First-principles data

r²SCAN gives a (110) slab of AuMoV₂ (space group P4/mmm, #123) (8.8 Å film) a surface energy per unit area of 2.12 J/m2.
GAM gives the (100) surface of BaNiO2 (space group Cmcm) (11.3 Å film) (remark: doubtful: it includes the strain energy of another functional's geometry) a surface energy per unit area of 1.08 J/m2.
PET-OMat-S (machine-learned potential) gives a (100) slab of orthorhombic chromium monoboride (5.8 Å film) a surface energy per unit area of 3.91 J/m2.
HSE12s predicts that a (101̄1) slab of Ag₆Pd₇ (space group R3̄m, #166) (4.4 Å film) (remark: doubtful: it includes the strain energy of another functional's geometry) has a surface energy per unit area of 1.01 J/m2.
HISS gives the (001) surface of Ti3SiC (space group Pnma) (11.8 Å film) (remark: doubtful: it includes the strain energy of another functional's geometry) a surface energy per unit area of 2.65 J/m2.
PET-OMat-S+D3(BJ) (machine-learned potential) predicts that a (100) slab of ZnHgMg₂S₄ (space group I4̄2m, #121) (11.3 Å film) has a surface energy per unit area of 1.06 J/m2.
optPBE-vdW predicts that the (10-10) surface of La3Au2Ag3 (space group P-62m) (19.3 Å film) (remark: doubtful: it includes the strain energy of another functional's geometry) has a surface energy per unit area of 1.11 J/m2.
WC gives a (110) slab of Al₂GeS (space group I4̄2d, #122) (7.9 Å film) (remark: doubtful: it includes the strain energy of another functional's geometry) a surface energy per unit area of 0.71 J/m2.
HSE06 predicts that a (100) slab of InAgAuPd (space group I4̄m2, #119) (8.3 Å film) (remark: doubtful: it includes the strain energy of another functional's geometry) has a surface energy per unit area of 0.94 J/m2.
PET-OMat-S (machine-learned potential) gives a (110) slab of Al₂Ni₂PtRu (space group P4mm, #99) (5.9 Å film) a surface energy per unit area of 1.82 J/m2.
GAM gives a (100) slab of AgNbHf (space group P4/nmm, #129) (8.5 Å film) a surface energy per unit area of 2.12 J/m2.
BLYP gives a (101̄0) slab of Al₃Ni₂IrY₃ (space group P6̄2m, #189) (6.0 Å film) (remark: doubtful: it includes the strain energy of another functional's geometry) a surface energy per unit area of 1.23 J/m2.
HSE06 gives the (010) surface of TiCoNi2Al2 (space group Cmmm) (12.4 Å film) (remark: doubtful: it includes the strain energy of another functional's geometry) a surface energy per unit area of 1.44 J/m2.
EAM (force field) predicts that a (010) slab of Cu₃Ni₂Pt (space group Cm, #8) (7.8 Å film) has a surface energy per unit area of 2.20 J/m2.
vdW-DF3-opt1 gives a (010) slab of ZrO₂ (zirconia) (space group C2/m, #12) (16.3 Å film) (remark: doubtful: it includes the strain energy of another functional's geometry) a surface energy per unit area of 1.51 J/m2. As measured, ZrO2 (amorphous) has a mean surface energy of 0.7 J/m² (surface enthalpy, derived from experimental data).
r2SCAN+rVV10 predicts that a (001) slab of Sn₆Ni₄Ca (space group I4̄2m, #121) (4.7 Å film) has a surface energy per unit area of 1.02 J/m2.